lead tin zinc sulfide PbSn2ZnS4 (space group P4mm) / HSE06 (remark: doubtful: it includes the strain energy of another functional's geometry) / formation energy: -0.39 eV/atom
Mn3Si (space group Pm-3m) / PBEsol / elastic Debye temperature: 486.6 K
ordered Ga0.5Al0.5As (space group P-4m2), [100], [001] shear strain component = +5.4% / HSE03 / calculated band gap: 1.53 eV
H4FeO2Br2 (space group C2/m) / HLE16 / largest spin moment on one atom: 3.594 μB
Ti12Cu3Ni (space group I4/mmm), +2% uniaxial strain along [110] / AM05 / density of states within about 0.4 eV of the Fermi level: 1.122 states/eV per atom
lanthanum aluminum fluoride LaAlF6 (space group Fm-3m), uniaxial strain ∥ [110]: -2% / r2SCAN / volume: 17.7 Å³/atom
HfZr4C4As (space group I4/mmm) / PBEsol / density of states within about 0.2 eV of the Fermi level: 0.207 states/eV per atom
ordered Mg0.4Cd0.2Zn0.4Se (space group I-4m2) / PET-MAD-S 1.6 (machine-learned potential) / volume: 25.3 Å³/atom
ruthenium iridium oxide Ru2IrO6 (space group P-3m1) / PBEsol+DMFT / largest lasting moment of a d shell in the paramagnet: 0.072 μB / largest instantaneous moment of a d shell: 1.275 μB / mass enhancement of the quasiparticles: 1.074
lanthanum yttrium oxide LaYO3 (space group P3m1) / PBEsol / lattice constant a: 3.779 Å / lattice constant c: 5.912 Å / density: 6.263 g/cm³ / mean distance to the nearest neighbour: 2.308 Å
cesium lutetium fluoride Cs3LuF6 (space group Fm-3m), cell parameters taken from Cs3ScF6 / WC / calculated smallest direct gap: 5.146 eV
calcium manganese selenide Ca2MnSe3 (space group Cmcm), ferromagnetic (001) planes stacked antiferromagnetically / r2SCAN / largest spin moment on one atom: 4.271 μB / energy relative to the ferromagnetic start: -21.42 meV per Mn atom
intermetallic Ti3TaCo4Al4 (space group Pmm2) / r2SCAN / lattice constant a: 3.667 Å / lattice constant b: 3.728 Å / lattice constant c: 11.96 Å / density: 6.784 g/cm³ / mean distance to the nearest neighbour: 2.615 Å / shortest distance from Ta to its first shell of neighbours: 2.617 Å
strontium chromium iron oxide Sr4CrFeO6 (space group C2/m) / HSE06 / net magnetic moment: 0.00 μB/atom
intermetallic Ti2Tl3 (space group Fdd2) / PET-OMat-S (machine-learned potential) (remark: without LO-TO splitting) / highest zone-center phonon frequency: 193 cm-1
ordered Ga0.25Sc0.25Al0.5N (space group I-4m2) / r2SCANh / calculated band gap: 2.68 eV
ordered Hf0.5Zr0.5PtPd2 (space group P4/mmm) / r2SCAN / lattice constant a: 5.626 Å / lattice constant c: 4.037 Å / density: 14.11 g/cm³ / mean distance to the nearest neighbour: 2.807 Å / shortest distance from Pt to its first shell of neighbours: 2.813 Å / longest distance from Pt to its first shell of neighbours: 2.834 Å
MnCo5Tl6 (space group Cmmm), +2% biaxial strain in the (001) plane / PBEsol / density of states within about 0.4 eV of the Fermi level: 1.023 states/eV per atom / spin polarisation near the Fermi level: -43.37 % / largest spin moment on one atom: 3.608 μB / energy relative to the unstrained cell: 4.716 meV/atom / mean in-plane stress, positive in tension: 2.239 GPa
BaLuP2O8 (space group P-3m1) / r2SCAN / density of states within about 0.4 eV of the Fermi level: 0.784 states/eV per atom
nickel cobalt germanide NiCo6Ge (space group P-6m2) / PET-OMat-S (machine-learned potential) (remark: without LO-TO splitting) / highest zone-center phonon frequency: 278 cm-1
intermetallic YbAu2 (space group Fd-3m) / r2SCAN / density: 15.39 g/cm³ / mean distance to the nearest neighbour: 2.946 Å / lattice constant a: 7.880 Å / mean distance from the Au site to its 6 nearest neighbours: 2.786 Å
In2MgSiTeSe3 (space group Cm) / AK13 / onset of strong absorption (10 per μm): 2.140 eV / reflectance at 589 nm: 29.80 % / refractive index at 589 nm: 3.335 / extinction coefficient at 589 nm: 0.458 / refractive index at 193 nm: 1.749 / extinction coefficient at 193 nm: 2.037
GaBr2I (space group C2/m) / rev-vdW-DF2 / lowest optical phonon at the zone centre (negative if imaginary): 47.99 cm⁻¹
YTiPt2 (space group P4/mmm) / r2SCAN / volume: 18.4 Å³/atom